formula & symmetry & functional & remark & result & experimental value \\
\hline
ScIrC & P2$_1$3, cubic & isotropic Eliashberg theory in PBEsol & - & isotropic Eliashberg T$_c$ 2.7 K & - \\
Zn2TeSe & R3m & DFT-HSE06 & - & computed band gap 1.55 eV & ZnSe0.5Te0.5 (alloy, F-43m): band gap = 2.12 eV \\
SrHg$_3$Ge & P4/nmm, tetragonal & DFT-r2SCAN & - & mass per unit volume 9.85 g/cm^3; cohesive energy 1.72 eV per atom; N(E$_F$) 0.324 per eV per atom & - \\
Th$_2$TiIr$_3$Al$_8$ & Cmcm, orthorhombic & DFT-r2SCAN & the magnetic order is undecided & largest local moment 0.65 Bohr magnetons; magnetic polarization J 0.05 T; magnitude of the spin polarisation of the Fermi-level density of states 67 %; magnetic energy difference ΔE = E$_{other}$ − E$_{FM}$ (lowest-energy other order) 2 meV per magnetic atom & - \\
CuSi$_4$P$_3$ & Pmm2, orthorhombic & DFT-PBEsol & - & mean linear thermal expansion coefficient at room temperature (full QHA, PBEsol) 4.2 ×10⁻⁶ K⁻¹; degree of compensation of positive thermal expansion by NTE modes at room temperature, calculated with PBEsol 20 % & - \\
Rb$_2$LiSeI & P4/nmm, tetragonal & DFT-r2SCAN & - & magnetic moment per atom 0.00 μB/atom & - \\
Ga$_8$P$_6$Se$_2$S & C222$_1$, orthorhombic & a calculation of effective masses (r²SCAN on HSE06's structure, without spin-orbit coupling) & - & absolute VBM offset between spin channels 0.00 eV & - \\
Tb$_2$ZnTl$_3$ & P3m1, trigonal & DFT-r2SCAN & - & ΔE$_f$ -0.35 eV per atom & - \\
α-HfNI & - & r²SCAN+rVV10 & - & magnetic moment per atom 0.00 μB/atom & - \\
Ca3Mg3Pd2Pt & P-62m & DFT-r2SCAN & - & r2SCAN electron-phonon resistivity at room temperature in the lowest-resistivity direction 9.76 micro-ohm cm; r2SCAN electrical resistivity anisotropy ratio (max/min) 1.3; ρ$_{ph}$(77 K) from Ziman's formula with r2SCAN 1.83 micro-ohm cm; r2SCAN phonon-limited TCR at room temperature 0.36 % per K; electron mean free time in the Drude model at room temperature 25.6 fs; ħω_p (r²SCAN) 4.25 eV & - \\
NaTmPb2 & P4/mmm & PBEsol, Reuss's bound at 300 K & - & Reuss lower bound on the bulk modulus at room temperature from GGA-PBEsol 32 GPa & - \\
Cs2TiO3 & Cmce & DFT-r2SCAN & - & cell volume per atom 22.7 A^3/atom & - \\
K$_2$Lu$_2$SnO$_6$ & Cmcm, orthorhombic & DFT-r2SCAN & - & magnetic moment per atom 0.00 μB/atom & - \\
LuMgIn$_2$ & P4/mmm, tetragonal & DFT-r2SCAN & - & mass per unit volume 7.76 g/cm^3; energy above the lowest-energy combination of other phases -42 meV per atom; cohesive energy 3.14 eV per atom; N(E$_F$) 0.28 per eV per atom & - \\
BaHg(SCN)$_4$ & I$\bar{4}$, tetragonal & DFT-r2SCAN & - & high-frequency dielectric constant ε$_∞$ 3.53; lowest zone-center optical phonon frequency 14 1/cm; highest phonon frequency at Γ with the non-analytical term correction 2151 1/cm & - \\
Y$_2$Ru$_2$In & P4/mbm, tetragonal & DFT-r2SCAN & - & ΔE$_f$ -0.40 eV per atom & - \\